1. Hf3NbAl8 (space group R3m), (01-12) surface, ending in 2 Hf over 2 Al: DFT (r2SCAN) work function φ 3.61 eV
2. Zr5Te4 (space group I4/m, no. 87), (3 1 0) face, top layer Te (out of ZrTe), then Zr, Te, Zr (out of ZrTe) and Zr: DFT (r2SCAN) Δz of surface Te (positive away from the slab center) -0.01 Å
3. sodium tetrasulfide (NaS2) (space group I-42d, no. 122), hydrogen in an interstitial position (H_i), in the growth that favours it most: r²SCAN with HSE06 band edges E_form (EF at midgap) 0.89 eV
4. B2CS (space group I-42d, no. 122), carbon-on-boron antisite (C_B), in the growth that favours it most: r²SCAN with HSE06 band edges (remark: further charges may be stable) E_form (EF at midgap) 2.93 eV
5. Sn5TeSe4 (space group I4, no. 79), (1 0 0) face, top layer a half-occupied layer of SnTe, then SnSe: r²SCAN+rVV10 specific surface energy 0.33 J/m²
6. orthorhombic magnesium silicon nitride, neutral silicon vacancy (V_Si), Si-rich: DFT (r2SCAN) change in total magnetization 0.0 μB
7. Zr2InN (space group R-3m, no. 166), (10-11) face, top layer Zr, then N: DFT (r2SCAN) work function φ 3.52 eV
8. BaPt4Ge12 (space group Im-3, no. 204), (1 0 0) face, top layer BaGe4, then 4 Ge: DFT (r2SCAN) work function φ 3.65 eV